Calculated properties

Task: estimate the r2SCAN-D4/SMD//B3LYP-D4 result for the aqueous reaction H3PO4 + Si(OH)3(NHSiF3) → SiF3(NH2) + Si(OH)3(OP(O)(OH)2) (undissociated molecules at 1 mol/L in pure water, no explicit solvent) (remark: checked against only a few measurements).
Answer: Gibbs free energy of reaction at 25 °C -38.4 kJ/mol

Task: estimate the r2SCAN-D4/SMD//B3LYP-D4 result for the aqueous reaction H2SO4 + In(OH)2(OIn(OH)2(H2O))(H2O) → S(O)2(OH)(OIn(OH)2(H2O)) + In(OH)3(H2O) (undissociated solutes at 1 mol L⁻¹ in pure water, no explicit solvent molecules) (remark: checked against only a few measurements).
Answer: Gibbs free energy of reaction at 25 °C -46.9 kJ/mol

Task: estimate the PBE0-D3(BJ)/SMD//B3LYP-D4 result for the transformation of NH2OH plus Ge(OH)3(OSiH3) into Ge(OH)3(ONH2) plus SiH3(OH) under aqueous conditions (undissociated solutes at 1 mol L⁻¹ in pure water, no explicit solvent molecules) (remark: checked against only a few measurements).
Answer: Gibbs free energy of reaction at 25 °C 15.7 kJ/mol

Task: estimate the ωB97M-V/SMD//B3LYP-D4 result for the aqueous reaction HF + Si(OH)3(OAl(OH)2(H2O)) → SiF(OH)3 + Al(OH)3(H2O) (undissociated molecules at 1 mol/L in pure water, no explicit solvent) (remark: checked against only a few measurements; the continuum hydrates HF too weakly).
Answer: Gibbs free energy of reaction at 25 °C -18.2 kJ/mol and electronic reaction energy 1.9 kJ/mol

Task: estimate the ωB97M-V/C-PCM//B3LYP-D4 result for the solution reaction HF + Si(OH)2(NH2)(N(SiH3)2) → SiF(OH)2(NH2) + SiH3(NHSiH3) (solvent: water) (undissociated solutes at 1 mol L⁻¹ in pure water, no explicit solvent molecules) (remark: checked against only a few measurements).
Answer: Gibbs free energy of reaction at 25 °C -78.0 kJ/mol

Q: What does DLPNO-CCSD(T)/CBS//B3LYP-D4 plus ωB97M-V/SMD solvation give for the transformation of HF plus SiH2(OH)(SiH3) into SiH2F(SiH3) plus H2O under aqueous conditions (undissociated solutes at 1 mol L⁻¹ in pure water, no explicit solvent molecules) (remark: checked against only a few measurements; the continuum hydrates HF too weakly)?
A: The Gibbs free energy of reaction at 25 °C is -31.8 kJ/mol.

Task: estimate the DLPNO-CCSD(T)/CBS//B3LYP-D4 plus ωB97M-V/SMD solvation result for the aqueous reaction HCl + GeH(OH)(GeH3)2 → H2O + GeHCl(GeH3)2 (undissociated molecules at 1 mol/L in pure water, no explicit solvent) (remark: checked against only a few measurements).
Answer: Gibbs free energy of reaction at 25 °C -58.4 kJ/mol

Q: What does ωB97M-V/C-PCM//B3LYP-D4 give for the transformation of H2O2 plus Ge(SiH3)4 into H2O plus Ge(SiH3)3(OSiH3) under aqueous conditions (undissociated solutes at 1 mol L⁻¹ in pure water, no explicit solvent molecules) (remark: checked against only a few measurements)?
A: The Gibbs free energy of reaction at 25 °C is -398.9 kJ/mol.

Task: estimate the PBE0-D3(BJ)/SMD//B3LYP-D4 result for the aqueous reaction HF + SiH(NH2)2(SiH3) → SiHF(NH2)2 + SiH4 (undissociated molecules at 1 mol/L in pure water, no explicit solvent) (remark: checked against only a few measurements; the continuum hydrates HF too weakly).
Answer: Gibbs free energy of reaction at 25 °C -146.0 kJ/mol

Task: estimate the r2SCAN-D4/SMD//B3LYP-D4 result for the reaction H2O + Ga(OH)2(OGaF2(H2O))(H2O) → GaF2(OH)(H2O) + Ga(OH)3(H2O) in water (undissociated solutes at 1 mol L⁻¹ in pure water, no explicit solvent molecules) (remark: checked against only a few measurements).
Answer: Gibbs free energy of reaction at 25 °C 40.5 kJ/mol

Q: What does ωB97M-V/SMD//B3LYP-D4 give for the transformation of Cl2 plus Ga(OH)2(AsH2)(H2O) into AsH2Cl plus GaCl(OH)2(H2O) under aqueous conditions (undissociated solutes at 1 mol L⁻¹ in pure water, no explicit solvent molecules) (remark: checked against only a few measurements)?
A: The Gibbs free energy of reaction at 25 °C is -279.2 kJ/mol and the electronic reaction energy is -280.5 kJ/mol.

Q: What does ωB97M-V/SMD//B3LYP-D4 give for the aqueous reaction H2O2 + SiH(GeH3)3 → H2O + SiH(GeH3)2(OGeH3) (undissociated molecules at 1 mol/L in pure water, no explicit solvent) (remark: checked against only a few measurements)?
A: The Gibbs free energy of reaction at 25 °C is -408.1 kJ/mol and the electronic reaction energy is -421.8 kJ/mol.